First-principles data

* clean Si(001)-2×1 with rebonded SB steps, reaction AsH3(g) → AsH2* + H* (dissociative adsorption) at two neighbouring rebonded atoms at a step's foot (bare Si and bare Si), 4.73 nm² cell: r²SCAN+rVV10 (remark: the steps were kept buckled, though a level form with spins is lower in some methods) d(As–Si) at the TS (bond formed) 2.94 Å, d(H–Si) at the TS (bond formed) 1.97 Å, transition-state interatomic distance of the As–H bond broken in the reaction 1.71 Å, lower bound on ν_imag at the transition state 442 cm⁻¹
* amorphous In-Zn oxide (In:Zn = 1:3), O atom (bonded to 1 In and 3 Zn at 1.94 to 2.18 Å), defect-free, quenched sample 1: r²SCAN (remark: such values missed their lab check; a learned potential made the glass) ¹⁷O quadrupolar coupling constant C_Q 3.29 MHz, η (EFG) 0.38
* Mo (110), bare, MoO2Cl2 adsorbed on a full inhibitor layer of 1,2,4-triazole (bound by triazole → C2H3N3*; 2.6 per nm²), less one molecule per cell,, supercell area of 1.54 nm²: rev-vdW-DF2//r²SCAN+rVV10 (remark: not checked against measurements) adsorption energy for molecular (undissociated) adsorption, negative if favorable -4.64 eV
* beta-trisilicon tetranitride, interstitial gold (Au_i) diffusion, path: the lowest for long-range travel along one line, charge -1: HSE06 (remark: not checked against measurements) lowest principal value of the elastic dipole difference, saddle point minus orientation-averaged ground state (positive = expansive) -1.5 eV, intermediate principal value of the saddle-point elastic dipole tensor relative to the orientation-averaged ground state (positive = expansive) 0.1 eV, largest principal value of the saddle-point elastic dipole tensor relative to the orientationally averaged ground-state dipole tensor (positive for lattice expansion) 0.1 eV
* Rh(acac)(CO)2 adsorbed on Rh(111) precovered with 10.2 H per nm², 1.57 nm² cell, acac: acetylacetonate: rev-vdW-DF2 total net Bader charge summed over the adsorbate atoms -0.21 e, ΔΦ_ads -0.48 eV, highest harmonic vibrational frequency of the adsorbate 3058 cm⁻¹
* bare (111)-oriented copper surface, Si atom (bonded to 3 H and C, and to 2 Cu of the surface) of intact adsorbed SiH3Me, at a coverage of 1.14/nm²: PBEsol ΔSCF on r²SCAN+rVV10 geometries (remark: not checked against measurements) core-level Si 2p3/2 binding-energy shift (relative to Si bonded to 3 H and C in gaseous SiH3Me, after adding the adsorbate-free surface's work function) -1.55 eV
* amorphous-phase InGaZnO4, Zn atom (neighbours O at 1.94, 1.95, 1.97 and 2.05 Å; nearest metal Ga at 3.07 Å; 2.74 Å from the defect) at interstitial H (charge 0; as H on metal; nearest metals Zn at 1.8 Å, Zn at 2.7 Å, Ga at 3.0 Å, Ga at 3.3 Å and Ga at 3.3 Å): LAK on r²SCAN geometries (remark: a learned potential made the glass; this form is never the stable one in HSE06) s-orbital spin population in the atom's PAW sphere -0.001 electrons, n_p↑ − n_p↓ within the atomic PAW sphere -0.002 electrons, n_d↑ − n_d↓ in the atom's PAW sphere 0.001 electrons
* amorphous SiO2 with 4.1 OH per nm², Si atom (in C2H7OSi; bonded to O and 2 C, and to O of the surface) of the adsorbed product of the step O-SiMe2(NMe2)* + H2O → O-SiMe2(OH)* + HNMe2 (earlier: SiMe2(NMe2)2 binds at O-H and loses NMe2 as HNMe2), coverage 0.69 per nm²: HSE06 ΔSCF on r²SCAN+rVV10 geometries (remark: its lab check passed, but had no case like this; one small patch, and a learned potential made the glass; the surface is metastable, as it has a lower form; the product may have lower forms) Si 2p3/2 core-electron binding energy (CEBE) from the adsorbate-free substrate's vacuum level on a scale anchored to one measured line 107.45 eV, XPS chemical shift of Si 2p3/2 from the substrate component -1.46 eV